DFT results

| formula | space group | system | theory | result |
|---|---|---|---|---|
| Pd3SeS5 | R3 | -1% biaxial strain in the (0001) plane | rev-vdW-DF2 | volume 17.5 Å³/atom |
| Ti3PtSi4 | Pm | +1.5% uniaxial strain along [001] | DFT (LDA) | density of states within about 0.2 eV of the Fermi level 0.617 states/eV per atom |
| rutile vanadium dioxide | P42/mnm | +1.2% axial strain in the [110] direction | DFT-PBEsol | density of states within about 0.2 eV of the Fermi level 0.515 states/eV per atom; spin polarisation near the Fermi level 79.77 %; largest spin moment on one atom 1.020 μB; energy relative to the unstrained cell 1.887 meV/atom; uniaxial stress, positive in tension 5.473 GPa |
| HfVNi4Si4 | Cmmm | - | HSE03 | density of states within about 0.2 eV of the Fermi level 0.328 states/eV per atom |
| HoSBr | Pmmn | in the HoSI lattice | rev-vdW-DF2 | mean distance to the nearest neighbour 2.760 Å; mean distance from the Br site to its 2 nearest neighbours 2.836 Å |
| LiZrCoSi | P-43m | - | PBEsol+DMFT | largest lasting moment of a d shell in the paramagnet 0.705 μB; largest instantaneous moment of a d shell 1.460 μB; mass enhancement of the quasiparticles 1.620 |
| ordered Hf0.25Ti0.75O2 | R-3m | - | DFT-r2SCAN | density 6.488 g/cm³; mean distance to the nearest neighbour 2.053 Å; lattice constant a 3.465 Å; lattice constant c 33.24 Å; mean distance from the Ti site to its 8 nearest neighbours 2.088 Å |
| Sn2Ge3SSe4 | R3m | ε_biax = +2.4% in the (10-10) plane | DFT-HSE06 | computed band gap 0.34 eV |
| Ga6AlP6As | R3m | at 2 GPa | rSCAN | computed smallest direct gap 1.796 eV |
| MgSn3C4N8 | R-3m | - | BEEF-vdW | hole mass (harmonic mean over directions) 0.588 m_e; shear modulus (Hill average) 23.91 GPa; Young's modulus (Hill average) 63.66 GPa; elastic constant C11 83.59 GPa; elastic constant C12 35.00 GPa |
| gold monosulfide | P21/c | - | r2SCAN+D3(BJ) | shortest distance from Au to another atom 2.311 Å |
| TiTaNbN3 | P3m1 | - | DFT-PBEsol | formation energy -1.43 eV/atom |
| carbon ditelluride | P42/mnm | at a pressure of 2 GPa | mBJ | computed band gap 0.60 eV |
| CsInMo2O8 | P-3m1 | +1.2% axial strain in the [11-20] direction | DFT-PBEsol | computed band gap 4.13 eV |
| PtAg2CuIn2 | P3m1 | - | HSE12s | density of states within about 0.2 eV of the Fermi level 0.218 states/eV per atom |
| La5Y3Sb8 | R-3m | - | PET-OMAD-S+D3(BJ) (machine-learned potential) | formation energy -1.10 eV/atom |
| TiCr2Co9 | P4/mmm | - | DFT-PBEsol | formation energy -0.12 eV/atom |
| CrCo2 | Cm | at a pressure of 12 GPa | PBEsol+DMFT | largest lasting moment of a d shell in the paramagnet 0.271 μB; largest instantaneous moment of a d shell 2.000 μB; mass enhancement of the quasiparticles 1.474 |
| Ti2ZrRuN4 | P-6m2 | at a pressure of 6 GPa | DFT-HSE06 | density of states within about 0.2 eV of the Fermi level 0.573 states/eV per atom |
| Cu2GaAlSe4 | Aem2 | - | SG4 | formation energy -0.46 eV/atom |
| beta-YDS | - | at a pressure of 3 GPa | mBJ | electron effective mass 1.59 m_e |
| V5Mo | P-3m1 | - | DFT (LDA) | volume 13.0 Å³/atom |
| MgAu2SiSe4 | I-42m | - | DFT-PBEsol | formation energy -0.35 eV/atom |
| Ag3LaGa2O6 | C2/m | uniaxially strained by +2% along [100], zero transverse strain | DFT-r2SCAN | electron effective mass 0.40 m_e |